Within PBEsol, hexagonal CuAlS2 (copper aluminium disulphide) (P63/mmc, no. 194) (+2.4% uniaxial strain along [11-20], other dimensions held) is found to have an ε(0) of 10. As measured, unstrained CuAlS2 (I-42d) has a static permittivity of 7.
Within HSE06, tetragonal LaIrGe (I41md, no. 109) is found to have a D(E) averaged from about 0.2 eV below to about 0.2 eV above EF of 0.339 states/eV per atom.